First-principles data

[ωB97X-D3(BJ)] TaI5 + CH3SH → Ta(CH3S)I4 + HI (gas-phase protonolysis): Ta-S bond length in the first product (bond formed by the reaction) = 2.34 angstrom, Ta-S Mayer BO (bond formed, product 1) = 1.32, q_Hirshfeld(Ta) in product 1 = 0.35 e, d(H–I) of the new bond in the second product = 1.61 angstrom, Mayer bond order (MBO) of the newly formed H–I bond in the second product = 0.99